First-principles data

distorted, bare (100) slab of cubic TaN, Cl atom (bonded to Ta, and to Ta of the surface; one of 4 alike) of intact adsorbed TaCl5, coverage = 0.65/nm2
functional: r2SCAN ΔSCF on r2SCAN+rVV10 geometries
remark: its lab check passed, but had no case like this; the thin slab distorts; the surface is metastable, as it has a lower form; the slab is probably too thin, so it may be 0.4 eV off
core-level Cl 2p3/2 binding energy (from the Fermi level, calibrated to one measured line): 199.42 eV

clean Pd(111), Cl atom (in Cl4W; bonded to W) of the adsorbed product of the step WCl5 → WCl4* + Cl*, coverage = 0.95/nm2
functional: PBEsol ΔSCF on r2SCAN+rVV10 geometries
remark: its lab check passed, but had no case like this; the product may have lower forms
core-level Cl 2p3/2 binding energy (from the Fermi level, calibrated to one measured line): 198.15 eV

bare GaN(10-10), Cl atom (bonded to Ti, and to Ga of the surface; one of 4 alike) of intact adsorbed TiCl4, coverage 1.01 per nm²
functional: r2SCAN ΔSCF on r2SCAN+rVV10 geometries
remark: its lab check passed, but had no case like this; partly dissociated, with a bond stretched by over 18%
core-level Cl 2p3/2 binding energy (from the vacuum level of the adsorbate-free surface, calibrated to one measured line): 203.84 eV

hydroxylated wurtzite ZnO(10-10) with 3.0 terminal OH, 3.0 bridging OH and 3.0 H₂O per nm², Cl atom (in ClMoO2; bonded to Mo) of reacted MoO2Cl2 (split into ClHMoO3 (with OH from the slab, with no bond to the surface) and Cl (on Zn)), coverage = 0.75/nm2
functional: HSE06 ΔSCF on r2SCAN+rVV10 geometries
remark: its lab check passed, but had no case like this; other products may be lower
core-level Cl 2p3/2 binding energy (from the vacuum level of the adsorbate-free surface, calibrated to one measured line): 204.64 eV

hydroxylated monoclinic HfO2(001), with 7.6 bridging OH per nm², Cl atom (bonded to Si, and to Hf of the surface; accepting an H bond from O; one of 2 alike) of intact adsorbed SiCl4, coverage 0.95 per nm²
functional: HSE06 ΔSCF on r2SCAN+rVV10 geometries
remark: its lab check passed, but had no case like this
core-level Cl 2p3/2 binding energy (from the vacuum level of the adsorbate-free surface, calibrated to one measured line): 203.94 eV

bare Rh(111), Cl atom (bonded to Mo) of intact adsorbed MoCl5, coverage 1.01 per nm²
functional: RPBE ΔSCF on r2SCAN+rVV10 geometries
remark: its lab check passed, but had no case like this; includes a rearrangement of the slab; a charge-transfer final state, so the main line may lie higher
core-level Cl 2p3/2 binding energy (from the Fermi level, calibrated to one measured line): 197.41 eV

clean Ir(111), Cl atom (bonded to Ge) of intact adsorbed GeCl4, coverage = 0.98/nm2
functional: RPBE ΔSCF on r2SCAN+rVV10 geometries
remark: its lab check passed, but had no case like this; partly dissociated, with a bond stretched by over 18%; at best metastable, as a reacted form is lower; a charge-transfer final state, so the main line may lie higher
core-level Cl 2p3/2 binding energy (from the Fermi level, calibrated to one measured line): 198.15 eV

clean MgO(100), Cl atom (bonded to Mg of the surface) of the adsorbed product of the step TiCl4 → TiCl3* + Cl*, coverage = 0.71/nm2
functional: r2SCAN ΔSCF on r2SCAN+rVV10 geometries
remark: its lab check passed, but had no case like this; the product may have lower forms
core-level Cl 2p3/2 binding energy (from the vacuum level of the adsorbate-free surface, calibrated to one measured line): 200.86 eV

clean Co(0001), Cl atom (in Cl2Mo; bonded to Mo, and to Co of the surface; one of 2 alike) of the adsorbed product of the step MoCl3* → MoCl2* + Cl* (earlier: MoCl5 dissociates at its bond to Cl, then the fragment gives Cl to the face), coverage = 1.19/nm2
functional: r2SCAN ΔSCF on r2SCAN+rVV10 geometries
remark: its lab check passed, but had no case like this; the product may have lower forms
core-level Cl 2p3/2 binding energy (from the Fermi level, calibrated to one measured line): 198.59 eV

Si(100)-(2×1) with the dangling bond of every dimer atom saturated by one Cl, surface Cl atom (bonded to Si of the adsorbate; 1.7 Å above the adsorbate-free surface's top heavy atom) beside reacted SiH2 (turned into ClH2Si (with Cl from the slab, on Si)), coverage = 0.85/nm2
functional: r2SCAN ΔSCF on r2SCAN+rVV10 geometries
remark: its lab check passed, but had no case like this; other products may be lower
core-level Cl 2p3/2 binding energy (from the vacuum level of the adsorbate-free surface, calibrated to one measured line): 204.80 eV

hydroxylated m-ZrO₂(-111) at a bridging OH coverage of 4.5 nm⁻², Cl atom (bonded to Al, and to Zr of the surface) of intact adsorbed AlCl3, coverage = 0.75/nm2
functional: r2SCAN ΔSCF on r2SCAN+rVV10 geometries
remark: its lab check passed, but had no case like this; a bond of the surface opens
core-level Cl 2p3/2 binding energy (from the vacuum level of the adsorbate-free surface, calibrated to one measured line): 203.52 eV

bare (0001)-oriented β-Si₃N₄ surface, Cl atom (bonded to Si of the surface; one of 2 alike) of reacted Si2Cl6 (split into Cl4Si2 (on N and Si) and 2 × Cl (on Si)), coverage = 0.67/nm2
functional: r2SCAN ΔSCF on r2SCAN+rVV10 geometries
remark: its lab check passed, but had no case like this; the surface is metastable, as it has a lower form; other products may be lower
core-level Cl 2p3/2 binding energy (from the vacuum level of the adsorbate-free surface, calibrated to one measured line): 204.83 eV

clean W(110), Cl atom (bonded to Si, and to W of the surface) of intact adsorbed SiH2Cl2, coverage = 0.88/nm2
functional: RPBE ΔSCF on r2SCAN+rVV10 geometries
remark: its lab check passed, but had no case like this; at best metastable, as a reacted form is lower
core-level Cl 2p3/2 binding energy (from the Fermi level, calibrated to one measured line): 198.94 eV

Si-terminated bare CoSi₂(111) surface (outermost trilayer Si-Co-Si), Cl atom (in Cl3Nb; bonded to Nb) of reacted NbCl5 (split into Cl3Nb (on Co and Si) and 2 × Cl (on Si)), coverage = 0.91/nm2
functional: RPBE ΔSCF on r2SCAN+rVV10 geometries
remark: its lab check passed, but had no case like this; other products may be lower
core-level Cl 2p3/2 binding energy (from the Fermi level, calibrated to one measured line): 197.72 eV

clean NiAl(110), Cl atom (bonded to W, and to Al of the surface; Cl-W 2.72 Å, Cl-surface Al 2.27 Å) of intact adsorbed WOCl4, coverage = 1.08/nm2
functional: RPBE ΔSCF on r2SCAN+rVV10 geometries
remark: its lab check passed, but had no case like this; partly dissociated, with a bond stretched by over 18%
core-level Cl 2p3/2 binding energy (from the Fermi level, calibrated to one measured line): 198.39 eV

clean AlN(10-10), Cl atom (bonded to 2 Al of the surface) of reacted Si2Cl6 (split into Cl4Si2 (on Al and N) and 2 × Cl (on Al)), coverage = 1.08/nm2
functional: PBEsol ΔSCF on r2SCAN+rVV10 geometries
remark: its lab check passed, but had no case like this; other products may be lower
core-level Cl 2p3/2 binding energy (from the vacuum level of the adsorbate-free surface, calibrated to one measured line): 204.47 eV